Compound; Space group; Functional; Cell volume per atom [Å3/atom]
rhombohedral Ga4Cu3PS6; No. 146; DFT-r2SCAN; 18.8
HgIr2Se4; Fd-3m; r²SCANh; 21.9